DFT results

Sr<sub>2</sub>Se<sub>3</sub> (space group I4<sub>1</sub>md, #109) by DFT-PBEsol (remark: doubtful: the gap is so narrow that the bands may be inverted) -> hole mass (harmonic mean over directions) 0.714 m_e
KIrS<sub>2</sub> (space group P-3m1, #164) by mBEEF -> hole mass (harmonic mean over directions) 0.972 m_e
K<sub>2</sub>HfCl<sub>4</sub>Br<sub>2</sub> (space group I4/m, #87) by TM (remark: doubtful) -> hole mass (harmonic mean over directions) 1.937 m_e
LaYSe<sub>4</sub> (space group C2/m, #12) by DFT-PBEsol (remark: doubtful) -> hole mass (harmonic mean over directions) 0.851 m_e
TiGeP2O (space group Cc) by DFT-PBEsol (remark: doubtful: the gap is so narrow that the bands may be inverted) -> hole mass (harmonic mean over directions) 0.299 m_e
SrPbO<sub>2</sub> (space group Pmc2<sub>1</sub>, #26) by DFT (LDA) -> hole mass (harmonic mean over directions) 0.288 m_e, highest zone-centre vibration of the computed cell 348.6 cm⁻¹
KLi<sub>2</sub>As (space group R3m, #160) by BLYP (remark: doubtful) -> hole mass (harmonic mean over directions) 0.533 m_e
TlGaSSe (space group C2/m) by SCAN+rVV10 -> hole mass (harmonic mean over directions) 0.327 m_e
LiTiRhPb (space group F-43m, #216) by DFT (r2SCAN) -> hole mass (harmonic mean over directions) 0.839 m_e
NaAg<sub>2</sub>BiBr<sub>6</sub> (space group R3, #146) by DFT (r2SCAN) (remark: doubtful) -> hole mass (harmonic mean over directions) 1.175 m_e
RbNaZn2As2 (space group P-3m1) by TASK -> hole mass (harmonic mean over directions) 0.190 m_e
La<sub>2</sub>Se<sub>2</sub>HF (space group P-6m2, #187) by DFT (LDA) -> hole mass (harmonic mean over directions) 0.936 m_e
TlMgRhI<sub>6</sub> (space group P312, #149) by DFT (r2SCAN) -> hole mass (harmonic mean over directions) 2.680 m_e
Be<sub>2</sub>CdHgTe<sub>4</sub> (space group I-4, #82) by HLE17 -> hole mass (harmonic mean over directions) 0.493 m_e
CdGaAsSe (space group R3m, #160) by DFT (LDA) (remark: doubtful: the gap is so narrow that the bands may be inverted) -> hole mass (harmonic mean over directions) 0.049 m_e
Zr<sub>2</sub>SnS<sub>2</sub>Se<sub>4</sub> (space group P3m1, #156) by TASK -> hole mass (harmonic mean over directions) 0.339 m_e
CaGaAlSe<sub>4</sub> (space group Cmcm, #63) by r2SCAN+rVV10 (remark: doubtful) -> hole mass (harmonic mean over directions) 1.159 m_e
Al<sub>2</sub>Ga<sub>2</sub>GeSb<sub>2</sub>Te (space group C2, #5) by DFT (r2SCAN) -> hole mass (harmonic mean over directions) 0.244 m_e, highest zone-centre vibration of the computed cell 354.4 cm⁻¹, energy of mixing from Ga4GeSb2Te and Al4GeSb2Te in the I-42m structure 1.852 meV/atom
Ca<sub>3</sub>Sn<sub>2</sub>PbTe<sub>6</sub> (space group C2/m, #12) by DFT (r2SCAN) -> hole mass (harmonic mean over directions) 0.079 m_e, energy of mixing from CaSnTe2 and CaPbTe2 in the P4/mmm structure 0.595 meV/atom
ZnAl<sub>2</sub>TiO<sub>6</sub> (space group R3, #146) by r2SCAN+D3(BJ) -> hole mass (harmonic mean over directions) 1.559 m_e, highest zone-centre vibration of the computed cell 730.5 cm⁻¹
Cs<sub>2</sub>KIrH<sub>6</sub> (space group Fm-3m, #225) by r2SCAN+rVV10 (remark: doubtful) -> hole mass (harmonic mean over directions) 7.653 m_e
YNbO<sub>4</sub> (space group Cmcm, #63) by WC (remark: doubtful) -> hole mass (harmonic mean over directions) 2.209 m_e
Cs<sub>2</sub>KH<sub>6</sub>N<sub>3</sub> (space group Cm, #8) by HISS+SOC (remark: doubtful) -> hole mass (harmonic mean over directions) 3.877 m_e
Lu<sub>2</sub>TaNbO<sub>8</sub> (space group P2, #3) by r2SCAN+D3(BJ) -> hole mass (harmonic mean over directions) 1.778 m_e, highest zone-centre vibration of the computed cell 819.4 cm⁻¹, energy of mixing from LuTaO4 and LuNbO4 in the P2/c structure 0.438 meV/atom
Sc<sub>3</sub>InBN<sub>5</sub> (space group Imm2, #44) by DFT (LDA) -> hole mass (harmonic mean over directions) 0.667 m_e
Na<sub>2</sub>Ag<sub>2</sub>Cl<sub>3</sub>Br (space group P4/mmm, #123) by AM05 -> hole mass (harmonic mean over directions) 0.569 m_e, highest zone-centre vibration of the computed cell 202.7 cm⁻¹, energy of mixing from Na4Cl3Br and Ag4Cl3Br in the Pm-3m structure 10.07 meV/atom
Zn<sub>4</sub>VPN<sub>6</sub> (space group Cm, #8) by DFT-PBEsol -> hole mass (harmonic mean over directions) 0.908 m_e, shear modulus (Hill average) 78.19 GPa, Young's modulus (Hill average) 204.8 GPa, Poisson's ratio (Hill average) 0.310, longitudinal speed of sound in a polycrystal 7.216 km/s
Rb2CaCd2Te4 (space group C2/m) by DFT (r2SCAN) -> hole mass (harmonic mean over directions) 0.577 m_e
NaK<sub>2</sub>P (space group Fm-3m, #225) by DFT (r2SCAN) (remark: doubtful) -> hole mass (harmonic mean over directions) 2.960 m_e
NaScSTe (space group Cc, #9) by WC -> hole mass (harmonic mean over directions) 0.537 m_e
AgCdAlTe<sub>3</sub> (space group Cm, #8) by PBEsol+U (remark: doubtful) -> hole mass (harmonic mean over directions) 0.167 m_e
Ca<sub>3</sub>Ta<sub>2</sub>O<sub>8</sub> (space group R-3m, #166) by r2SCAN+rVV10 (remark: doubtful) -> hole mass (harmonic mean over directions) 2.537 m_e